## Ag2In (Cmcm, orthorhombic)
r²SCAN results
average Ag Bader charge: -0.17 e
average In Bader charge: 0.33 e

## Ca7Pt4Sn13 (P4/m, tetragonal)
r²SCAN results
average Ca Bader charge: 1.39 e
average Pt Bader charge: -1.44 e
average Sn Bader charge: -0.31 e

## C15H19NO5 (P-1)
r2SCAN+rVV10 results
average C Bader charge: 0.20 e
average H Bader charge: 0.06 e
average O Bader charge: -0.90 e
average N Bader charge: 0.37 e

## K3PuV2O8 (C2/m, monoclinic)
r2SCAN+U results
average K Bader charge: 0.86 e
average Pu Bader charge: 2.22 e
average V Bader charge: 2.24 e
average O Bader charge: -1.16 e

## Ca2Fe2C3 (C2/m, monoclinic)
r²SCAN results
average Ca Bader charge: 1.38 e
average Fe Bader charge: 0.58 e
average C Bader charge: -1.31 e

## TlBiGeS3 (P21/m)
r2SCAN+rVV10 results
average Tl Bader charge: 0.63 e
average Bi Bader charge: 1.37 e
average Ge Bader charge: 0.74 e
average S Bader charge: -0.91 e

## Ba2YTe3 (C2/m, monoclinic)
r2SCAN+rVV10 results
average Ba Bader charge: 1.30 e
average Y Bader charge: 1.80 e
average Te Bader charge: -1.46 e

## LiBO2 (I-42d, tetragonal)
r²SCAN results
average Li Bader charge: 0.89 e
average B Bader charge: 2.43 e
average O Bader charge: -1.66 e